Computed values

Ge2SiN4 (space group Pm) (+1% biaxial strain in the (001) plane) was studied in SevenNet-l3i5+D3(BJ) (machine-learned potential), where its mean atomic volume equals 12 A^3/atom.
cubic CsO4Cl (space group F-43m) was studied in HSE, where its calculated min. direct gap equals 7.095 eV.